* Al2 B6 N5 P3 (P3m1), uniaxially strained by +1% along [1-100]: r²SCAN0 calculated band gap 1.79 eV
* double perovskite Ba2CuOsO6: TM density of states within about 0.2 eV of the Fermi level 0.673 states/eV per atom, spin polarisation near the Fermi level 56.54 %, largest spin moment on one atom 0.956 μB